Simulation summary

NaVHP2O8 in Pc / r2SCAN+U (remark: without scattering by spins) / lattice thermal conductivity along the a axis at 300 K from the Boltzmann transport equation with r2SCAN+U: 3.57 W/(m K) / κ_lat,b (300 K, BTE, r²SCAN+U): 2.53 W/(m K) / lattice thermal conductivity along the c axis at 300 K (BTE, r2SCAN+U): 2.32 W/(m K) / largest principal value of the r2SCAN+U BTE lattice thermal conductivity tensor at 300 K: 3.62 W/(m K) / directionally averaged isotopically pure lattice thermal conductivity κ_lat at 300 K from the Boltzmann transport equation with r²SCAN+U: 2.63 W/(m K)
GaFeMgO4 in Imma / r2SCAN+U (remark: without scattering by spins) / lattice thermal conductivity along the a axis at 300 K from the Boltzmann transport equation with r2SCAN+U: 20.88 W/(m K) / κ_lat,b (300 K, BTE, r²SCAN+U): 20.69 W/(m K) / lattice thermal conductivity along the c axis at 300 K (BTE, r2SCAN+U): 21.59 W/(m K) / largest principal value of the r2SCAN+U BTE lattice thermal conductivity tensor at 300 K: 21.59 W/(m K) / directionally averaged isotopically pure lattice thermal conductivity κ_lat at 300 K from the Boltzmann transport equation with r²SCAN+U: 21.22 W/(m K)
V2CuO6 in P-1 / r2SCAN+U (remark: without scattering by spins) / lattice thermal conductivity along the a axis at 300 K from the Boltzmann transport equation with r2SCAN+U: 7.32 W/(m K) / κ_lat,b (300 K, BTE, r²SCAN+U): 4.70 W/(m K) / lattice thermal conductivity along the c axis at 300 K (BTE, r2SCAN+U): 4.52 W/(m K) / largest principal value of the r2SCAN+U BTE lattice thermal conductivity tensor at 300 K: 7.74 W/(m K) / directionally averaged isotopically pure lattice thermal conductivity κ_lat at 300 K from the Boltzmann transport equation with r²SCAN+U: 5.16 W/(m K)
MnSn(BO3)2 in R-3 / r2SCAN+U (remark: without scattering by spins) / lattice thermal conductivity along the a axis at 300 K from the Boltzmann transport equation with r2SCAN+U: 12.37 W/(m K) / κ_lat,b (300 K, BTE, r²SCAN+U): 12.37 W/(m K) / lattice thermal conductivity along the c axis at 300 K (BTE, r2SCAN+U): 8.01 W/(m K) / largest principal value of the r2SCAN+U BTE lattice thermal conductivity tensor at 300 K: 12.37 W/(m K) / directionally averaged isotopically pure lattice thermal conductivity κ_lat at 300 K from the Boltzmann transport equation with r²SCAN+U: 11.21 W/(m K)
Ni3Mo2O11Te in C2/m / r2SCAN+U (remark: without scattering by spins) / lattice thermal conductivity along the a axis at 300 K from the Boltzmann transport equation with r2SCAN+U: 5.38 W/(m K) / κ_lat,b (300 K, BTE, r²SCAN+U): 4.92 W/(m K) / lattice thermal conductivity along the c axis at 300 K (BTE, r2SCAN+U): 3.87 W/(m K) / largest principal value of the r2SCAN+U BTE lattice thermal conductivity tensor at 300 K: 5.54 W/(m K) / directionally averaged isotopically pure lattice thermal conductivity κ_lat at 300 K from the Boltzmann transport equation with r²SCAN+U: 4.82 W/(m K)
MoY3O6 in R-3 / r2SCAN+U (remark: without scattering by spins) / lattice thermal conductivity along the a axis at 300 K from the Boltzmann transport equation with r2SCAN+U: 16.37 W/(m K) / κ_lat,b (300 K, BTE, r²SCAN+U): 16.37 W/(m K) / lattice thermal conductivity along the c axis at 300 K (BTE, r2SCAN+U): 13.85 W/(m K) / largest principal value of the r2SCAN+U BTE lattice thermal conductivity tensor at 300 K: 16.37 W/(m K) / directionally averaged isotopically pure lattice thermal conductivity κ_lat at 300 K from the Boltzmann transport equation with r²SCAN+U: 15.63 W/(m K)
huntite-type NdFe3B4O12 / r2SCAN+U (remark: without scattering by spins) / lattice thermal conductivity along the a axis at 300 K from the Boltzmann transport equation with r2SCAN+U: 3.53 W/(m K) / κ_lat,b (300 K, BTE, r²SCAN+U): 3.53 W/(m K) / lattice thermal conductivity along the c axis at 300 K (BTE, r2SCAN+U): 4.11 W/(m K) / largest principal value of the r2SCAN+U BTE lattice thermal conductivity tensor at 300 K: 4.11 W/(m K) / directionally averaged isotopically pure lattice thermal conductivity κ_lat at 300 K from the Boltzmann transport equation with r²SCAN+U: 3.77 W/(m K)
Ga2BeO4 in Pnma / r2SCAN+U / lattice thermal conductivity along the a axis at 300 K from the Boltzmann transport equation with r2SCAN+U: 7.25 W/(m K) / κ_lat,b (300 K, BTE, r²SCAN+U): 10.92 W/(m K) / lattice thermal conductivity along the c axis at 300 K (BTE, r2SCAN+U): 14.20 W/(m K) / largest principal value of the r2SCAN+U BTE lattice thermal conductivity tensor at 300 K: 14.20 W/(m K) / phonon mean free path at 50% cumulative lattice thermal conductivity at 300 K (BTE, r2SCAN+U): 54.8 nm / directionally averaged isotopically pure lattice thermal conductivity κ_lat at 300 K from the Boltzmann transport equation with r²SCAN+U: 10.92 W/(m K)
VFeMg30O32 in P4/mmm / r2SCAN+U (remark: without scattering by spins) / lattice thermal conductivity along the a axis at 300 K from the Boltzmann transport equation with r2SCAN+U: 28.13 W/(m K) / κ_lat,b (300 K, BTE, r²SCAN+U): 28.13 W/(m K) / lattice thermal conductivity along the c axis at 300 K (BTE, r2SCAN+U): 28.01 W/(m K) / largest principal value of the r2SCAN+U BTE lattice thermal conductivity tensor at 300 K: 28.13 W/(m K) / directionally averaged isotopically pure lattice thermal conductivity κ_lat at 300 K from the Boltzmann transport equation with r²SCAN+U: 29.12 W/(m K)
V4BaO9 in P2/c / r2SCAN+U (remark: without scattering by spins) / lattice thermal conductivity along the a axis at 300 K from the Boltzmann transport equation with r2SCAN+U: 2.28 W/(m K) / κ_lat,b (300 K, BTE, r²SCAN+U): 4.46 W/(m K) / lattice thermal conductivity along the c axis at 300 K (BTE, r2SCAN+U): 4.40 W/(m K) / largest principal value of the r2SCAN+U BTE lattice thermal conductivity tensor at 300 K: 4.46 W/(m K) / directionally averaged isotopically pure lattice thermal conductivity κ_lat at 300 K from the Boltzmann transport equation with r²SCAN+U: 3.59 W/(m K)
A-site-ordered perovskite Mn4Cu3YO12 / r2SCAN+U (remark: without scattering by electrons or spins; metallic, and in good metals electrons carry most of the heat; the lattice part leaves out scattering by electrons, so may be too high) / lattice thermal conductivity along the a axis at 300 K from the Boltzmann transport equation with r2SCAN+U: 10.24 W/(m K) / κ_lat,b (300 K, BTE, r²SCAN+U): 10.24 W/(m K) / lattice thermal conductivity along the c axis at 300 K (BTE, r2SCAN+U): 10.24 W/(m K) / largest principal value of the r2SCAN+U BTE lattice thermal conductivity tensor at 300 K: 10.24 W/(m K) / directionally averaged isotopically pure lattice thermal conductivity κ_lat at 300 K from the Boltzmann transport equation with r²SCAN+U: 10.31 W/(m K)
UFeSr2O6 in P21/c / r2SCAN+U (remark: without scattering by spins) / lattice thermal conductivity along the a axis at 300 K from the Boltzmann transport equation with r2SCAN+U: 3.29 W/(m K) / κ_lat,b (300 K, BTE, r²SCAN+U): 3.19 W/(m K) / lattice thermal conductivity along the c axis at 300 K (BTE, r2SCAN+U): 3.33 W/(m K) / largest principal value of the r2SCAN+U BTE lattice thermal conductivity tensor at 300 K: 3.52 W/(m K) / directionally averaged isotopically pure lattice thermal conductivity κ_lat at 300 K from the Boltzmann transport equation with r²SCAN+U: 3.32 W/(m K)
jimboite (Mn3B2O6) / r2SCAN+U (remark: without scattering by spins) / lattice thermal conductivity along the a axis at 300 K from the Boltzmann transport equation with r2SCAN+U: 4.25 W/(m K) / κ_lat,b (300 K, BTE, r²SCAN+U): 4.41 W/(m K) / lattice thermal conductivity along the c axis at 300 K (BTE, r2SCAN+U): 3.98 W/(m K) / largest principal value of the r2SCAN+U BTE lattice thermal conductivity tensor at 300 K: 4.41 W/(m K) / directionally averaged isotopically pure lattice thermal conductivity κ_lat at 300 K from the Boltzmann transport equation with r²SCAN+U: 4.34 W/(m K)
MgCoTiP3O12 in R3c / r2SCAN+U (remark: without scattering by spins) / lattice thermal conductivity along the a axis at 300 K from the Boltzmann transport equation with r2SCAN+U: 3.17 W/(m K) / κ_lat,b (300 K, BTE, r²SCAN+U): 3.17 W/(m K) / lattice thermal conductivity along the c axis at 300 K (BTE, r2SCAN+U): 2.69 W/(m K) / largest principal value of the r2SCAN+U BTE lattice thermal conductivity tensor at 300 K: 3.17 W/(m K) / directionally averaged isotopically pure lattice thermal conductivity κ_lat at 300 K from the Boltzmann transport equation with r²SCAN+U: 3.01 W/(m K)
Mo2CaO4 in Fd-3m / r2SCAN+U+rVV10 (remark: without scattering by spins) / lattice thermal conductivity along the a axis at 300 K from the Boltzmann transport equation with r2SCAN+U: 11.57 W/(m K) / κ_lat,b (300 K, BTE, r²SCAN+U): 11.57 W/(m K) / lattice thermal conductivity along the c axis at 300 K (BTE, r2SCAN+U): 11.57 W/(m K) / directionally averaged isotopically pure lattice thermal conductivity κ_lat at 300 K from the Boltzmann transport equation with r²SCAN+U: 11.98 W/(m K) / largest principal value of the r2SCAN+U BTE lattice thermal conductivity tensor at 300 K: 11.57 W/(m K)
Mo4GdRb5O16 in P2/m / r2SCAN+U (remark: without scattering by spins) / lattice thermal conductivity along the a axis at 300 K from the Boltzmann transport equation with r2SCAN+U: 0.65 W/(m K) / κ_lat,b (300 K, BTE, r²SCAN+U): 0.70 W/(m K) / lattice thermal conductivity along the c axis at 300 K (BTE, r2SCAN+U): 0.72 W/(m K) / largest principal value of the r2SCAN+U BTE lattice thermal conductivity tensor at 300 K: 0.72 W/(m K) / directionally averaged isotopically pure lattice thermal conductivity κ_lat at 300 K from the Boltzmann transport equation with r²SCAN+U: 0.69 W/(m K)